Computed values

According to scalar-relativistic PBE0, an isolated Ne⁰–Bi⁰ atom pair (lowest electronic state found, head-on collision, by centre-of-mass energy) (remark: not checked against measurements; lacks spin-orbit coupling, which matters here) has a r_min at 1 eV of 2.341 Å, a r_min at 3 eV of 1.978 Å, a r_min at 10 eV of 1.576 Å, a r_min at 30 eV of 1.299 Å and a r_min at 100 eV of 1.024 Å. According to scalar-relativistic Hartree-Fock, an isolated N⁰–Lu⁰ atom pair (lowest electronic state found, head-on collision, by centre-of-mass energy) (remark: not checked against measurements) has a r_min at 1 eV of 1.561 Å, a r_min at 3 eV of 1.468 Å, a r_min at 10 eV of 1.279 Å, a r_min at 30 eV of 1.071 Å, a r_min at 100 eV of 0.850 Å and a r_min at 300 eV of 0.655 Å. According to scalar-relativistic r²SCAN, an isolated Fe⁰–Os⁰ atom pair (lowest electronic state found, head-on collision, by centre-of-mass energy) (remark: not checked against measurements) has a r_min at 300 eV of 0.848 Å, a r_min at 1000 eV of 0.643 Å and a r_min at 3000 eV of 0.4669 Å. According to scalar-relativistic LDA, an isolated Zn⁰–Y⁰ atom pair (lowest electronic state found, head-on collision, by centre-of-mass energy) (remark: not checked against measurements) has a r_min at 1000 eV of 0.606 Å and a r_min at 3000 eV of 0.424 Å. At the scalar-relativistic PBE0 level, an isolated Si⁰–Rh⁰ atom pair (lowest electronic state found, head-on collision, by centre-of-mass energy) (remark: not checked against measurements) shows a r_min at 1 eV of 1.584 Å, a r_min at 3 eV of 1.527 Å, a r_min at 10 eV of 1.399 Å, a r_min at 30 eV of 1.222 Å, a r_min at 100 eV of 0.993 Å and a r_min at 300 eV of 0.764 Å. According to scalar-relativistic Hartree-Fock, an isolated pair of neutral O and Co atoms (lowest electronic state found, head-on collision, by centre-of-mass energy) (remark: not checked against measurements) has a r_min at 3000 eV of 0.2363 Å. According to scalar-relativistic MP2, an isolated C⁰–Xe⁰ atom pair (lowest electronic state found, head-on collision, by centre-of-mass energy) (remark: not checked against measurements) has a r_min at 1000 eV of 0.4404 Å and a r_min at 3000 eV of 0.2776 Å. According to scalar-relativistic LDA, an isolated pair of neutral K and Os atoms (lowest electronic state found, head-on collision, by centre-of-mass energy) (remark: not checked against measurements; lacks spin-orbit coupling, which matters here) has a r_min at 1 eV of 1.854 Å, a r_min at 3 eV of 1.726 Å, a r_min at 10 eV of 1.538 Å, a r_min at 30 eV of 1.326 Å and a r_min at 100 eV of 1.066 Å.